PBEsol predicts that tetragonal AgAu2N (silver gold nitride) in P4/mmm, tetragonal ((001) plane strained biaxially by +1%) has an E(ε) − E(0) of 3.056 meV per atom and a mean in-plane normal stress in the tension-positive convention of 2.625 GPa.
MACE-MPA-0+D3(BJ) (machine-learned potential) predicts that monoclinic Al6N8SiZn in Pm, monoclinic has a VRH shear modulus G of 108.9 GPa, an isotropic Young's modulus in the Voigt–Reuss–Hill (VRH) scheme of 274.0 GPa, a Poisson's ratio (Voigt–Reuss–Hill average) of 0.258, an aggregate compressional wave velocity VP of 9.566 km s⁻¹, a polycrystalline shear wave velocity of 5.464 km s⁻¹ and a θD from the mean sound velocity of 826.7 K.
PBEsol gives cubic perovskite barium ruthenate in Pm-3m, cubic an E_form of -1.83 eV per atom.
r2SCAN+SOC predicts that trigonal C5Si2Sn in P3m1, trigonal has a D(E) averaged from about 0.2 eV below to about 0.2 eV above EF of 0.091 states/eV per atom.
PBE+D3(BJ) predicts that triclinic sodium orthostannate in P-1, triclinic (remark: doubtful) has a hole effective mass (harmonic mean over directions) of 6.914 m0.
PBE+D3(BJ) predicts that hexagonal MoNbSe2Te2 in P-6m2, hexagonal (under 1.5 GPa pressure) has a volume strain εV of -3.081 %.
rSCAN gives Ga2PSb in R3m a calculated band gap of 0.00 eV.
PBEsol gives InAl3NAs3 in Cm (+1% biaxial strain in the (001) plane) a calculated band gap of 0.50 eV.
PET-MAD-S 1.6 (machine-learned potential) predicts that monoclinic ordered SnSi1.5Ge0.5Sb4 in Pm, monoclinic (remark: without LO-TO splitting) has a highest-frequency Γ mode without LO–TO splitting of 362 cm^-1.
PBE gives trigonal PtReSe4 (platinum rhenium selenide) in P3m1, trigonal (under 0.5 GPa pressure) a calculated band gap of 0.00 eV.
LDA predicts that GaB2N3 in Imm2 (+1.6% biaxial strain in the (001) plane, other dimensions held) has a calculated direct band gap of 3.097 eV.
GFN1-xTB (tight binding) gives monoclinic CN5Ti6 in C2/m, monoclinic ((100) plane strained biaxially by +2.25%) an E(ε) − E(0) of 12.12 meV per atom and a mean in-plane normal stress in the tension-positive convention of 8.645 GPa.
HSE06@PBE predicts that alpha-lithium aluminate ((0001) plane strained biaxially by +1.5%) has a calculated direct band gap of 8.011 eV.
r2SCAN gives cubic Sn2PbZrO6 (tin lead zirconium oxide) in Fm-3m, cubic a volume of 14.6 Å³ per atom.
r2SCAN gives Cs2RbMn2F7 in I4/mmm a net magnetization of 0.00 μ_B/atom.
LDA predicts that monoclinic ordered Sn0.4Ge0.6 in Cm, monoclinic (remark: doubtful: it includes the strain energy of another functional's geometry) has an E_form of 0.04 eV per atom.
r2SCAN+rVV10 gives trigonal AsCdClSi in P3m1, trigonal (fixed CdSiPCl cell) (remark: doubtful: the gap is so narrow that the bands may be crossed or inverted) a calculated direct band gap of 0.254 eV.
PBE predicts that rhombohedral magnesium germanium nitride in R3m, rhombohedral (under 15 GPa pressure) has a volume of 11.2 Å³ per atom.
MACE-MPA-0+D3(BJ) (machine-learned potential) predicts that trigonal ordered W0.5Mo0.5SeTe in P3m1, trigonal ([1-100] axis strained uniaxially by -0.8%) has a volume of 22.4 Å³ per atom.
r2SCAN predicts that tetragonal ordered Zr0.75Ti0.25O2 in P4/mmm, tetragonal has a lattice parameter a of 3.551 Å, a c-axis lattice parameter of 10.05 Å, a D_calc of 5.891 g/cm³ and a mean NN distance of 2.167 Å.
PET-OMat-S (machine-learned potential) gives orthorhombic FeHf2NbO8 (iron hafnium niobium oxide) in Cmm2, orthorhombic a volume of 12.2 Å³ per atom.
WC predicts that Cs2SnBr3I3 in R3m has an average electron effective mass of 0.28 m0.
r2SCAN predicts that orthorhombic ZrVN2 (zirconium vanadium nitride) in Pmmn, orthorhombic has a D(E) averaged from about 0.2 eV below to about 0.2 eV above EF of 0.487 states/eV per atom.
PBEsol predicts that hexagonal CrHI in P63/mmc, hexagonal has a net magnetization of 1.33 μ_B/atom.
MACE-MPA-0 (machine-learned potential) gives trigonal GaNO4 in P3121, trigonal an elastic stiffness c44 of 42.90 GPa, a Poisson's ratio (Voigt–Reuss–Hill average) of 0.284, an aggregate compressional wave velocity VP of 5.606 km s⁻¹, a polycrystalline shear wave velocity of 3.079 km s⁻¹ and a θD from the mean sound velocity of 462.0 K.
r2SCAN predicts that tetragonal intermetallic Mg2Al5 in I4/mmm, tetragonal ([110] axis strained uniaxially by +2.4%) has a D(E) averaged from about 0.2 eV below to about 0.2 eV above EF of 0.364 states/eV per atom.
r2SCAN predicts that cubic perovskite rubidium calcium bromide has an E_form of -2.30 eV per atom.
PW91 predicts that tetragonal KMgSb (potassium magnesium antimonide) in P4/nmm, tetragonal (ε_biax = -4.5% in the (001) plane, all other strains zero) (remark: doubtful: the result may have an error that comes from the set-up or the analysis) has an average electron effective mass of 0.32 m0.
PBE gives Li2NbBiO6 in R-3 (+0.75% biaxial strain in the (0001) plane) a relative change in the (0001) interplanar spacing of -0.665 %.
SevenNet-l3i5 (machine-learned potential) predicts that BaK3 in Fm-3m has a volume of 72.3 Å³ per atom.
PBE predicts that orthorhombic intermetallic Ta3Fe2Rh in Cmmm, orthorhombic has an E_form of -0.20 eV per atom.
MEAM (force field) predicts that tetrataenite (FeNi) (initial space group P4/mmm) has a total energy with respect to the P-6m2 structure of -53.16 meV per atom.